Computed values

With r2SCAN+rVV10, we obtain for a neutral V vacancy in VMoF6 (R-3) (32-atom cell) a total spin moment m_s of the cell of 15 μB and a maximum spin magnetic moment on a single atom of 1.896 μB.